Simulation summary

According to PET-OMat-S (machine-learned potential), Sr2FeSeO6 [Fm-3m] has an isotropic shear modulus μ (Hill approximation) of 66.36 GPa, an isotropic Young's modulus in the Voigt–Reuss–Hill (VRH) scheme of 169.3 GPa, an elastic stiffness coefficient c11 of 198.3 GPa, an elastic stiffness coefficient c12 of 89.22 GPa and an elastic stiffness coefficient c44 of 75.68 GPa.
At the LDA level, tetragonal Fe2HfBaSi2 [#99] (under biaxial strain of +1.6% in the (100) plane, other dimensions fixed) shows a mean density of states in a window of roughly ±0.2 eV centred on EF of 0.718 states/eV per atom, an elastic strain energy of 4.624 meV per atom and a half-trace of the in-plane stress tensor (compression negative) of 2.418 GPa.